Formula & Case & Method & Remark & Result \\
\hline
methylated a-SiO$_{2}$ slab modeling SiOCH, bearing 2.8 Si-CH$_{3}$ groups and 1.4 OH groups per nm² & reaction MeSH → SMe* + H* (by S-H scission, opening one of the surface's Si-O bonds; MeSH = methanethiol), lateral cell area: 1.45 nm² & optB88-vdW//r²SCAN+rVV10 & r2SCAN+rVV10 missed its lab check on barriers; one patch of a glass that a learned potential made; the slab may have a lower form & activation barrier from the adsorbed state 1.52 eV; apparent activation energy relative to the separated reactants 0.85 eV \\
bare Ge(001)-2×1 surface & reaction Si3H8(g) → SiH(SiH3)2* + H* (dissociative adsorption) at neighbouring atoms of two dimers in one row (bare Ge and bare Ge), 2.56 nm² slab cell & r²SCAN+rVV10 & this method missed its lab check on barriers & activation energy from the adsorbed state 0.57 eV; TS energy vs. separated reactants -0.19 eV; reverse activation energy 1.56 eV; max(E$_{j}$ − E$_{i}$) over all states i and later states j of the reaction path 0.57 eV \\
hydroxylated m-ZrO$_{2}$($\bar{1}$11) with 4.5 bridging OH/nm² & reaction Hf(NMe2)4 → Hf(NMe2)3* + NMe2* (Hf(NMe2)4 = tetrakis(dimethylamido)hafnium), lateral cell area: 1.33 nm² & optB88-vdW//r²SCAN+rVV10 & r2SCAN+rVV10 missed its lab check on barriers; includes a rearrangement of the surface & activation barrier from the adsorbed state 1.18 eV \\
Cu2O(100) with 5.6 bridging OH per nm² (a model of copper's native oxide) & reaction C5H7O2* + H2O → Hacac + OH* at a full inhibitor layer of acetylacetone (enol) (bound by Hacac + OH* → C5H7O2* + H2O; 2.8 per nm²), 1.43 nm² cell & r²SCAN+rVV10 & this method missed its lab check on layers' densities and losses; a higher saddle may lie on the way; the saddle covers only part of the step; the top comes before the co-reactant splits & activation barrier from the adsorbed state 0.84 eV; apparent activation energy relative to the separated reactants 0.30 eV \\
amorphous Al$_{2}$O$_{3}$ with 7.2 OH/nm² & reaction O-H* + Ru(C6H6)(chd) → O-Ru(C6H6)(chd·H)* (Ru(C6H6)(chd) = (benzene)(1,3-cyclohexadiene)ruthenium), lateral cell area: 1.11 nm² & HSE06-D3(BJ)//r²SCAN+rVV10 & r2SCAN+rVV10 missed its lab check on barriers; a lower path may exist; includes a surface proton's move; one patch of a glass that a learned potential made; other bonds change too; the slab has a lower form & activation barrier from the adsorbed state 1.00 eV \\
Cl-terminated Si(100)-(2×1), one Cl per surface dimer atom & reaction SiH4 → SiH3* + H* (opening one of the surface's Si-Si bonds), lateral cell area: 1.18 nm² & optB88-vdW//r²SCAN+rVV10 & r2SCAN+rVV10 missed its lab check on barriers & activation barrier from the adsorbed state 2.24 eV; apparent activation energy relative to the separated reactants 2.04 eV \\
hydroxylated monoclinic HfO2(-111), with 2.3 terminal OH and 2.3 bridging OH per nm² & reaction O-H* + O-HfI3* → (O)2HfI2* + HI (later ligand exchange; following O-H* + HfI4 → O-HfI3* + HI; the grafted Hf is bonded to two O and one OH of the surface), 1.31 nm² cell & HSE06-D3(BJ)//r²SCAN+rVV10 & r2SCAN+rVV10 missed its lab check on barriers & activation energy E$_{a}$ 1.38 eV; barrier for the back reaction of the adsorbed products 0.19 eV; overall energy barrier including desorption (largest rise from any state to a later one) 2.15 eV \\
Si(001)-(2×1):H & reaction GeH4(g) + H* → GeH3* + H2(g) (exchange with a surface group; the molecule's Ge atom gives one of its own H atoms to the leaving group, and takes the surface's) at a surface Ge atom next to Si, 2.36 nm² slab cell & RPBE//r²SCAN+rVV10 & not checked against measurements & activation energy from the adsorbed state 1.99 eV; TS energy vs. separated reactants 2.17 eV; barrier for the back reaction of the adsorbed products 2.40 eV; overall energy barrier including desorption (largest rise from any state to a later one) 2.17 eV \\
β-Si$_{3}$N$_{4}$(0001) surface terminated with 6.0 OH nm⁻² and 6.0 NH nm⁻² & reaction O-H* + MoOF4 → O-MoOF3* + HF, lateral cell area: 1.50 nm² & optB88-vdW//r²SCAN+rVV10 & r2SCAN+rVV10 missed its lab check on barriers; from a constrained structure, not a true saddle; includes a surface proton's move; the slab has a lower form & activation barrier from the adsorbed state 1.14 eV \\
borophosphosilicate glass with three B and two P to 14 Si (modelled as Si28B6P4O75) & reaction P-O + H2O → P-OH + H-O of one molecule with one P-O bond, at the bond with the lowest transition state found & PBE0-D3(BJ) on r²SCAN+rVV10 geometries & barely checked against measurements; the glass is a bond-switching model; probably about 0.2 eV too low, to judge by coupled cluster on molecules; a higher saddle may lie on the way; the H passes by way of another atom; includes the molecule's move from another atom, where it may react more easily & activation energy relative to the molecule's lowest-energy state next to the bond 1.34 eV \\
bare C54-TiSi$_{2}$(001) slab & reaction SiMe3(NMe2) → SiMe3* + NMe2* (with further changes of bonds; SiMe3(NMe2) = (dimethylamino)trimethylsilane), lateral cell area: 1.57 nm² & optB88-vdW//r²SCAN+rVV10 & r2SCAN+rVV10 missed its lab check on barriers; includes a rearrangement of the surface; the slab has a lower form & activation barrier from the adsorbed state 1.09 eV \\
4H-SiC(0001), with one OH on each top Si atom & reaction O-H* + MoOCl4 → O-MoCl4(OH)*, 0.98 nm² cell & HSE06-D3(BJ)//r²SCAN+rVV10 & r2SCAN+rVV10 missed its lab check on barriers; a lower path may exist; an electron probably moves on adsorption; its electronic state is in doubt; on the hexagonally stacked one of this polytype's two terraces & activation barrier from the adsorbed state 1.39 eV \\